Computed values

[the Boltzmann equation for a metal (r2SCAN, scaled by Ziman's formula, with PBEsol's spin-orbit correction)] hexagonal CHfInNb (space group P6_3mc, No. 186), spin-orbit: if heavy: electrical resistivity due to phonon scattering at 77 K in the Ziman approximation, using r2SCAN with any correction for spin-orbit interaction = 4.11 μΩ cm
[r2SCAN+rVV10] CuGeAsS (space group R3m): net magnetization = 0.00 μB per atom
[r²SCAN] tetragonal BKN2Na2 (space group I4/mmm, No. 139): atomic volume = 15.1 Å³/atom
[Boltzmann equation in r2SCAN+rVV10] rhombohedral ordered SnTe0.875S0.125 (space group R3m, No. 160) (remark: without scattering by electrons; metallic, and in good metals electrons carry most of the heat; the lattice part leaves out scattering by electrons, so may be too high): κph anisotropy ratio (max/min, 300 K, r2SCAN-BTE) = 1.03, κ_lat along the lowest-conductivity axis (T = 300 K, BTE, r²SCAN) = 1.42 W m-1 K-1, average lattice thermal conductivity at 300 K (r2SCAN+rVV10) = 1.43 W m-1 K-1
[r2SCAN+rVV10] α-Ag3O4V: lightest principal electron mass = 0.91 m0, effective electron mass mn* in the direction of largest mass = 3.63 m0, vertical energy gap from the conduction band edge to the next band up = 1.07 eV, closest approach in energy of the next band to the lowest conduction band in the vicinity of the CBM = 0.72 eV, energy of the lowest opposite-spin conduction state above the conduction band minimum = 0.00 eV, mh* along the lightest direction = 0.70 m0
[r²SCAN] Ca2PbGe2 (space group P4/mbm): atomic volume = 25.5 Å³/atom
[r²SCAN] ZnCrO4 (space group Cmcm), (021) surface, no spin: γ_surf = 0.56 J/m2
[r²SCAN] hexagonal O19Ta7Y (space group P-6c2, No. 188): thermal-conductivity-weighted median phonon mean free path at 300 K from r2SCAN BTE calculations = 16.5 nm, four-phonon scattering rate of heat-carrying phonons normalized to their total rate at 300 K (Boltzmann equation, r2SCAN functional) = 15.9 %
[r²SCAN] orthorhombic AlB2Fe2 (space group Cmmm, No. 65), (101) surface plane: work function Φ = 4.85 eV
[GGA-PBEsol] orthorhombic In3N2Sr7 (space group Cmmm, No. 65), (151) surface plane: work function Φ = 3.14 eV
[rev-vdW-DF2] alpha-CF4 (space group C2/c, No. 15): formation energy per atom = -1.90 eV atom⁻¹
[r²SCAN] tetragonal Ca2CdN2 (space group I4/mmm, No. 139): calculated density = 4.28 g/cm³, energy relative to competing phases = 4 meV atom⁻¹, atomisation energy per atom = 3.65 eV atom⁻¹